Simulation summary

[ωB97M-V/SMD//B3LYP-D4] the second transition state in the aqueous oxidation of the Si-Ge bond of SiH2F-GeH3 (a cluster model of SiGe) by peracetic acid, 3 further explicit waters, etchant at 1 mol/L, multistep oxidation; at this point: Si-O forms, Ge-O forms, Si-Ge breaks and O-O breaks: Wiberg index of the scissile Si–Ge bond to the leaving group = 0.71, IAO atomic charge at the Si centre = 1.05 e, leaving Ge atom charge (IAO) = 0.20 e, forming-bond Si–O Wiberg index = 0.05
[ωB97M-V/SMD//B3LYP-D4] first transition state in the aqueous oxidation of the Si-Ge bond of Si(GeH3)(OH)2-GeH3 (a cluster model of SiGe) by ClO⁻, 3 further explicit waters, etchant at 1 mol/L, multistep oxidation; at this point: Si-O forms (remark: the vibrations don't confirm a saddle): Wiberg index of the scissile Si–Ge bond to the leaving group = 0.91, IAO atomic charge at the Si centre = 1.16 e, leaving Ge atom charge (IAO) = 0.17 e, forming-bond Si–O Wiberg index = 0.13
[ωB97M-V/SMD//B3LYP-D4] transition state 2 of the SiH₂F-GeH₃ + OH⁻ reaction in aqueous solution (Si–Ge scission, cluster model of SiGe), 3 further explicit waters, etchant at 1 mol/L, associative path; at this point: Si-Ge breaks: Wiberg index of the scissile Si–Ge bond to the leaving group = 0.28, IAO atomic charge at the Si centre = 1.34 e, leaving Ge atom charge (IAO) = -0.31 e
[ωB97M-V/SMD//B3LYP-D4] first intermediate in the aqueous cleavage of the Si-Ge bond of SiH2F-GeH3 (a cluster model of SiGe) by water, 3 further explicit waters, in pure water, associative path; at this point: adduct: Wiberg index of the scissile Si–Ge bond to the leaving group = 0.93, IAO atomic charge at the Si centre = 0.97 e, leaving Ge atom charge (IAO) = 0.14 e, Wiberg bond index of the newly formed Si–O bond = 0.45